First-principles data

We ran r²SCAN+rVV10 on the (0 1 0) surface of orthorhombic CaPb2O3 (calcium lead oxide) (space group No. 62) and found that its surface formation energy is 0.18 J/m2. When the (0001) surface of trigonal CaCd2As2 (calcium cadmium arsenide) (space group No. 164) is calculated with r2SCAN, the surface formation energy is 0.51 J/m2. When the (01-14) surface of HfTa3C2 (space group P3m1) is calculated with r2SCAN, the surface formation energy is 2.72 J/m2. When the (20-21) surface of hexagonal Fe2Ge (iron germanide) (space group No. 189) is calculated with r2SCAN, the surface formation energy is 1.34 J/m2. We ran r²SCAN+rVV10 on the (201) surface of Mg2Sn2AsP3 (space group C2) and found that its surface formation energy is 0.93 J/m2. We ran r²SCAN+rVV10 on the (0 1 0) surface of orthorhombic Na2AsTe2 (space group No. 19) and found that its surface formation energy is 0.31 J/m2. When the (100) surface of Hf4NbGe4 (space group Pnma) is calculated with r2SCAN, the surface formation energy is 1.98 J/m2. We ran r²SCAN+rVV10 on the (1 3 0) surface of orthorhombic Ba2ZnSb2 (barium zinc antimonide) (space group No. 72) and found that its surface formation energy is 0.56 J/m2. We ran r2SCAN on the (21-30) surface of hexagonal intermetallic Zr6CoGa2 (space group No. 189) and found that its surface formation energy is 1.79 J/m2. When the (3 1 0) surface of cubic NbO (niobium oxide) (space group No. 221) is calculated with r2SCAN, the surface formation energy is 2.04 J/m2. When the (107) surface of CuBeGaSe3 (space group I-42d) is calculated with r2SCAN (remark: may be polar), the surface formation energy is 0.55 J/m2. We ran r²SCAN+rVV10 on the (10-14) surface of rhombohedral Ba2BiNbO6 (barium bismuth niobium oxide) (space group No. 148) and found that its surface formation energy is 0.83 J/m2. We ran r²SCAN+U on the (0 1 0) surface of monoclinic MnNa2GeO4 (space group No. 7) and found that its surface formation energy is 0.71 J/m2. We ran r2SCAN on the (1 0 0) surface of cubic Tb4GaS3 (terbium gallium sulfide) (space group No. 221) and found that its surface formation energy is 0.80 J/m2. We ran r²SCAN+rVV10 on the (1 1 1) surface of tetragonal GdPt3Si (gadolinium platinum silicide) (space group No. 99) and found that its surface formation energy is 1.62 J/m2. We ran r2SCAN on the (11-21) surface of hexagonal intermetallic YbHg2 (space group No. 191) and found that its surface formation energy is 0.81 J/m2. When the (0 0 1) surface of orthorhombic La2CuSi (lanthanum copper silicide) (space group No. 38) is calculated with r2SCAN, the surface formation energy is 0.57 J/m2. When the (3 1 1) surface of cubic Ag4Pd6MgLi4Si16 (space group No. 216) is calculated with r2SCAN, the surface formation energy is 0.97 J/m2. We ran r²SCAN+rVV10 on the (1 3 1) surface of monoclinic Sc3Sb2Se (space group No. 12) and found that its surface formation energy is 0.67 J/m2. We ran r2SCAN on the (0 6 1) surface of orthorhombic LiSnI3 (lithium tin iodide) (space group No. 36) and found that its surface formation energy is 0.11 J/m2. We ran r2SCAN on the (11-28) surface of hexagonal Zn2Ba2Sb2O (space group No. 194) and found that its surface formation energy is 0.69 J/m2. When the (100) surface of PaPb3 (space group Pm-3m) is calculated with r2SCAN, the surface formation energy is 0.70 J/m2. When the (1 1 1) surface of tetragonal Cu2BeSnS4 (copper beryllium tin sulfide) (space group No. 121) is calculated with r2SCAN (remark: may be polar), the surface formation energy is 0.54 J/m2. We ran r2SCAN on the (0 1 0) surface of orthorhombic Zn3K2SiAs4 (space group No. 21) (remark: may be polar) and found that its surface formation energy is 0.71 J/m2.